Simulation summary

Q: What does r2SCAN+rVV10 give for CaC<sub>2</sub>O<sub>4</sub>N<sub>4</sub>H<sub>6</sub> (P2<sub>1</sub>/c)?
A: The electron effective mass along [101] is 0.96 m₀, the electron effective mass along an axis tilted 9 degrees from [10−1] is 1.1 m₀ and the electron mass parallel to the b-axis is 1.9 m₀.